Calculated properties

According to r²SCAN, La8Ga2Sb in C2/m, no. 12 has an Im ε_inter at ħω = 3 eV of 10 and an Im ε_inter at ħω = 5 eV of 5.4. According to r²SCAN, NiPt3 in Pmm2, no. 25 has an unscreened intraband plasma energy of 5.95 eV, a smallest principal value of unscreened ħω_p of 4.72 eV, a LSPR quality factor −ε′/ε″ (λ = 633 nm) of 0.80, an αs (opaque sample) of 26 %, a visible light transmission (VLT) through a 10 nm film of 20 % and a hyperbolic bandwidth of 0.00 eV. At the r²SCAN level, Li2MgUS4 in P2/m shows a U local moment of 1.88 μ_B. According to r²SCAN, NaAcTiO4 in P4/nmm has a CBM effective mass of 0.93 m₀. At the r²SCAN level, ScRh3Al2 in P4/mmm, no. 123 shows an Al quadrupolar coupling constant CQ (absolute value) of 1.78 MHz and a highest-frequency Al NQR line of 0.534 MHz. At the r²SCAN level, Ba2EuPuO6 in P21/c, no. 14 shows a shortest Pu–O distance of 2.14 Å, a shortest Eu–O distance of 2.30 Å and a shortest Ba–O distance of 2.69 Å. At the r²SCAN level, Sc2CuGe in P21/m shows a formation energy per atom of -0.6 eV atom⁻¹. At the r²SCAN+rVV10 level, Sr3Ag2Bi4 in C2/m, no. 12 shows a spectral position of the reflectivity minimum of 610 nm and a minimum reflectance of the dip of 40 %. According to r²SCAN shifted to the HSE06 gap, Sr-hardystonite (strontium zinc silicate) has an energy at which direct absorption first reaches 1 per micrometre of 6.41 eV, a calculated absorption edge offset above Eg of 0.60 eV, an energy at which direct absorption first reaches 10 per micrometre of 7.40 eV, a direct-transition absorption coefficient α(589 nm) of 0.00 per μm and an ideal PCE at 0.5 μm absorber thickness (direct transitions only) of 0.0 %. According to r²SCAN, Ta5Co in Cmmm, no. 65 has a N(EF) with SOC of 0.91 per eV per atom and an atomisation energy per atom including spin-orbit effects of 7.03 eV atom⁻¹. According to r²SCAN, Y2Pt4AgAl3 in P-4m2, no. 115 has an unscreened intraband plasma energy of 4.17 eV, a smallest principal value of unscreened ħω_p of 3.55 eV, a ħω of the lowest plasmon of 13.68 eV, a LSPR quality factor −ε′/ε″ (λ = 633 nm) of 0.53, an αs (opaque sample) of 37 % and a visible light transmission (VLT) through a 10 nm film of 36 %. At the r²SCAN level, BaBiMgF7 in P21/c, no. 14 shows a n(F 2p) per atom summed over filled states of 5.7 and an occupied F 2p band center relative to the valence band maximum of -2.30 eV. At the r²SCAN level, LiSc5S8 in F-43m, no. 216 shows an energy spacing of the two uppermost valence bands of 0.00 eV. According to r²SCAN, Ti4GaSb in P4/mcc, no. 124 has a G-modulus of 68.4 GPa, a Young modulus of 170 GPa, a Poisson ratio (ν) of 0.24, a ρ of 5.91 g cm⁻³, an inverse volume compressibility of 110 GPa and a universal anisotropy factor AU of 0.30. According to r²SCAN, CaLaCo in Cmcm, no. 63 has a density of states at the Fermi level of 0.73 per eV per atom. At the r²SCAN level, KTlOs2O8 in C2/m, no. 12 shows a splitting between the top valence band and the next same-spin band of 2.58 eV. According to r²SCAN, LiBaMnS3 in P21/m, no. 11 has a calculated E_gap of 0.6 eV. At the r²SCAN level, double perovskite lanthanum zinc titanate shows an incompressibility of 165 GPa. At the r²SCAN+U level, V4O3F5 in Cm, no. 8 shows a mean Bader charge on vanadium atoms of 1.90 e, a mean Bader charge on oxygen atoms of -1.22 e and a mean Bader charge on fluorine atoms of -0.79 e. According to r²SCAN, Mg6AuZn5 in P2/m, no. 10 has a real dielectric function ε1(633 nm) of -32 and an optical dielectric constant (imaginary part, 633 nm) of 9.7. At the r²SCAN+rVV10 level, K2MgHf2Te6 in C2/m, no. 12 shows an average volume per atom of 34 Å³/atom. According to r²SCAN+U, BiCrSbO6 in P42nm, no. 102 has a highest spin moment in any atom-centred sphere of 2.38 μ_B and an energy difference E_non-AM − EAM between the most stable non-altermagnetic and altermagnetic orders of -59 meV per magnetic atom. At the r²SCAN+rVV10 level, Na2PaSb2Se6 in C2/m, no. 12 shows a Sb quadrupolar coupling constant CQ (absolute value) of 47.7 MHz and a highest-frequency Sb NQR line of 13.3 MHz. According to r²SCAN, Ir3Cu in C2/m, no. 12 has a real dielectric function ε1(633 nm) of -25 and an optical dielectric constant (imaginary part, 633 nm) of 38. At the r²SCAN+rVV10 level, La5C2Br9 in Pnma, no. 62 shows a n(La 5d) per atom summed over filled states of 1.7, a n(La 4f) per atom summed over filled states of 0.2, an occupied La 4f band center relative to the valence band maximum of -2.18 eV, a n(C 2p) per atom summed over filled states of 3.0, an occupied C 2p band center relative to the valence band maximum of -2.50 eV and a n(Br 4p) per atom summed over filled states of 5.4. At the HSE level, RbPtH2Cl8 in P-1, no. 2 shows a calculated E_gap of 1.3 eV. At the r²SCAN level, Sr2CuAu6Si in R-3m shows a n(Cu 3d) per atom summed over filled states of 9.8, a DOS-weighted average of E − EF over occupied Cu 3d states of -2.85 eV, a n(Au 5d) per atom summed over filled states of 9.8, a DOS-weighted average of E − EF over occupied Au 5d states of -4.84 eV, a n(Si 3p) per atom summed over filled states of 3.4 and a DOS-weighted average of E − EF over occupied Si 3p states of -4.40 eV. According to r²SCAN, La4CuSn8 in Pmm2 has an average volume per atom of 28 Å³/atom. At the r²SCAN+U+rVV10 level, Na2CaMnCl6 in R3, no. 146 shows a saturation magnetization of 0.24 T. As measured, Sb2Te3 (R-3m) has a hole mass of 0.34 m_e (lower valence band, pocket principal axis m2). According to r²SCAN+rVV10, antimony telluride (Sb2Te3) in C2/m, no. 12 has an electron DOS effective mass of 0.42 m₀, a conduction band effective density of states Nc at 300 K of 6.9e+18 cm⁻³, an energy offset of the second conduction band from the first of 0.40 eV, a hole effective mass of 0.24 m₀, an effective hole mass for density of states calculations of 0.59 m₀ and a Nv at 300 K of 1.1e+19 cm⁻³. At the r²SCAN level, Y2Pt4GaAl3 in P-4m2, no. 115 shows a real dielectric function ε1(633 nm) of -7.7 and an optical dielectric constant (imaginary part, 633 nm) of 15. At the r²SCAN level, La2Ni4BiSb3 in P-4m2, no. 115 shows an unscreened intraband plasma energy of 3.51 eV, a smallest principal value of unscreened ħω_p of 2.95 eV, a ħω of the lowest plasmon of 14.55 eV, an αs (opaque sample) of 47 %, a visible light transmission (VLT) through a 10 nm film of 30 % and a hyperbolic bandwidth of 0.00 eV.